Simulation summary

hydroxylated m-HfO₂(1̄11) slab with 2.3 singly coordinated and 2.3 bridge-bonded OH groups per nm² of surface, C atom (in C9H17HfN2; bonded to H, 2 C and Hf; one of 5 alike) of the adsorbed product of the step O-H* + HfCp(NMe2)3 → O-Hf(C5H5)(NMe2)2* + HNMe2, surface concentration Γ = 0.76 nm⁻²; HSE06 ΔSCF on r²SCAN+rVV10 geometries (remark: not checked against measurements; the product may have lower forms); C 1s core-level shift (CLS) referenced to the C atom with H, 2 C and Hf neighbors in an isolated HfCp(NMe2)3 molecule -0.30 eV
Σ29 (520)[001] symmetric tilt grain boundary in fluorite CoSi2; r2SCAN (remark: not checked against measurements); work of separation of the perfect crystal along the grain boundary planes 4.67 J m⁻²